DFT results

tetragonal AlBi4Sr4 in P42/nmc, No. 137
functional: r²SCAN+rVV10
4d-projected local density of states at the Fermi level per eV per strontium atom: 0.19
3p-projected local density of states at the Fermi level per eV per aluminum atom: 0.014
6s-projected local density of states at the Fermi level per eV per bismuth atom: 0.004
6p-projected local density of states at the Fermi level per eV per bismuth atom: 0.88

orthorhombic CCo2SiZr in Cmcm, No. 63
functional: r2SCAN meta-GGA
4d-projected local density of states at the Fermi level per eV per zirconium atom: 0.55
3d-projected local density of states at the Fermi level per eV per cobalt atom: 0.34
3p-projected local density of states at the Fermi level per eV per silicon atom: 0.075
2p-projected local density of states at the Fermi level per eV per carbon atom: 0.063

orthorhombic Au3Zn4 in Immm, No. 71
functional: r2SCAN meta-GGA
5d-projected local density of states at the Fermi level per eV per gold atom: 0.062
3d-projected local density of states at the Fermi level per eV per zinc atom: 0.005

orthorhombic PtSi3Y2 in Imm2, No. 44
functional: r2SCAN meta-GGA
4d-projected local density of states at the Fermi level per eV per yttrium atom: 0.61
5d-projected local density of states at the Fermi level per eV per platinum atom: 0.19
3p-projected local density of states at the Fermi level per eV per silicon atom: 0.19